Benchmark for Tl5Te2Cl (I4/mcm)

Formation energy: calculated: DFT-r2SCAN -0.562 eV/atom; r2SCAN+rVV10 -0.552 eV/atom | measured: -377.1 kJ/mol, or -0.4885 eV/atom (formation enthalpy, 298 K, EMF)